* monoclinic Co2Cu4Al intermetallic (C2/m, no. 12), (001) plane strained biaxially by -3%: GAM density of states N(E) averaged over approximately E_F ± 0.2 eV 0.723 states/eV per atom, spin polarisation near the Fermi level -57.96 %, maximum local spin moment 1.402 μB
* MoWS6 (P4mm): DFT-r2SCAN density of states N(E) averaged over approximately E_F ± 0.2 eV 0.221 states/eV per atom
* monoclinic zirconium molybdenum silicide Zr2MoSi2 (C2/m, no. 12): r2SCAN+rVV10 density of states N(E) averaged over approximately E_F ± 0.2 eV 0.475 states/eV per atom
* cubic TaCo2 intermetallic (Fd-3m, no. 227), +1.5% (001) biaxial strain, out-of-plane dimension fixed: HISS density of states N(E) averaged over approximately E_F ± 0.2 eV 0.472 states/eV per atom, spin polarisation near the Fermi level 8.32 %, maximum local spin moment 2.063 μB
* InB3N3P (Amm2): SCAN density of states N(E) averaged over approximately E_F ± 0.2 eV 0.316 states/eV per atom
* rhombohedral Ca4CdSn2 intermetallic (R-3m, no. 166), P = 8 GPa: DFT-r2SCAN density of states N(E) averaged over approximately E_F ± 0.2 eV 0.249 states/eV per atom
* Ti2Co3Cu2 (R3m): DFT-PBEsol density of states N(E) averaged over approximately E_F ± 0.2 eV 1.168 states/eV per atom, spin polarisation near the Fermi level -20.36 %, maximum local spin moment 1.623 μB
* tetragonal Zr4MnPd3 intermetallic (P4/mmm, no. 123): DFT-PBEsol density of states N(E) averaged over approximately E_F ± 0.2 eV 0.896 states/eV per atom, polycrystalline Young's modulus (Hill) 85.84 GPa, second-order elastic constant C11 181.9 GPa, second-order elastic constant C12 121.0 GPa, second-order elastic constant C13 151.7 GPa, second-order elastic constant C33 191.1 GPa
* tetragonal nickel phosphide Ni3P2 (P-4m2, no. 115), in the unit cell of Rh3P2: optB86b-vdW density of states N(E) averaged over approximately E_F ± 0.2 eV 0.756 states/eV per atom
* orthorhombic Ta3VCo2 intermetallic (Fmm2, no. 42), uniaxially strained by +1.5% along [001]: DFT-PBEsol density of states N(E) averaged over approximately E_F ± 0.2 eV 0.914 states/eV per atom, E(ε) − E(0) 1.996 meV per atom, σ (uniaxial, tension positive) 2.882 GPa
* hexagonal zirconium oxide Zr3O (P6_322, no. 182): optB86b-vdW density of states N(E) averaged over approximately E_F ± 0.2 eV 0.718 states/eV per atom
* tetragonal NiCu6Al intermetallic (P4/mmm, no. 123): WC density of states N(E) averaged over approximately E_F ± 0.2 eV 0.419 states/eV per atom